| crystal | symmetry | case | theory | chemical ordering energy from a cluster expansion fitted to a machine-learning potential [meV/atom] |
|---|---|---|---|---|
| Lu4SiAsSe2 | P2/m | pair: As Se | PET-MAD, in a cluster expansion on structures that the potential relaxed and DFT didn't | 12 |